Computed values

V2CGe MAX phase(11-20) slab, 4.5 Å film
functional: DFT-HSE06
calculated VBM–CBM gap: 0.00 eV
experiment: bulk V2CGe (MAX phase, P63/mmc): band gap = 0 eV (a metal, no gap)

Na6H2Cl3F (Cm)
functional: HSEsol
calculated VBM–CBM gap: 4.72 eV

MgSc3Ir2 (P4/mmm)
functional: r2SCAN+SOC
calculated VBM–CBM gap: 0.00 eV

PbClBr(1 1 0) slab (Pnma), 7.8 Å film
functional: HSEsol
calculated VBM–CBM gap: 4.20 eV

Ti2Fe(1 1 0) slab (I4/mmm), 6.3 Å film
functional: HSE12
calculated VBM–CBM gap: 0.00 eV

PtGaSi, (101) thin film, about 10 Å thick (on the ordered crystal's own axes)
functional: DFT-HSE06
calculated VBM–CBM gap: 0.00 eV

Mg4Pt3(0001) slab (R-3m), 14.1 Å film
functional: DFT-HSE06
calculated VBM–CBM gap: 0.00 eV

Mg2Pd2In3(1 0 0) slab (C2/m), 9.1 Å film
functional: r2SCAN+SOC
calculated VBM–CBM gap: 0.00 eV

Ti4MoN4 (I4/m), (100) surface, 9.9 Å film
functional: HISS
calculated VBM–CBM gap: 0.00 eV

PtNi5Al6(0 1 0) slab (Cmmm), 18.5 Å film
functional: DFT-r2SCAN
calculated VBM–CBM gap: 0.00 eV

Ba2TlPCl2(11-20) slab (P-6m2), 4.4 Å film
functional: DFT (LDA)
calculated VBM–CBM gap: 0.40 eV

ScZr2Au6(1 0 0) slab (C2/m), 8.6 Å film
functional: r2SCAN+SOC
calculated VBM–CBM gap: 0.00 eV

FrCuO(1 0 0) slab (Cmcm), 15.2 Å film
functional: DFT-HSE06
calculated VBM–CBM gap: 1.64 eV

Cd5S3Te2(11-20) slab (R3m), 4.3 Å film
functional: HISS
calculated VBM–CBM gap: 3.23 eV
experiment: CdS0.6Te0.4 (alloy): optical gap = 1.54 eV (film, direct allowed transition, Tauc plot)

BeCd3Se4 (P-43m)
functional: DD-r2SCANH
calculated VBM–CBM gap: 2.33 eV

Au3InAl (P21/m)
functional: r2SCAN-L
calculated VBM–CBM gap: 0.00 eV

LaBiO4(0 0 1) slab (C2/c), 10.3 Å film
functional: HSE12
calculated VBM–CBM gap: 2.71 eV

TiCoSi4 (R-3m), (11-20) surface, 7.2 Å film
functional: DFT-PBEsol
calculated VBM–CBM gap: 0.00 eV

MgPSe3 (R-3)
functional: HSE06+D3
calculated VBM–CBM gap: 3.08 eV

MgCdS2(11-20) slab (R3m), 10.2 Å film
functional: HISS
calculated VBM–CBM gap: 3.64 eV

KNa2VSe4, (100) thin film, about 11 Å thick (on the ordered crystal's own axes)
functional: DFT-r2SCAN
calculated VBM–CBM gap: 1.21 eV

Zr2MoRh (Fm-3m)
functional: DFT-PBEsol
calculated VBM–CBM gap: 0.00 eV

BaAu2(1 1 0) slab (I41/amd), 7.8 Å film
functional: EV93
calculated VBM–CBM gap: 0.00 eV

La2BiTe (R-3m)
functional: optB88-vdW
calculated VBM–CBM gap: 0.00 eV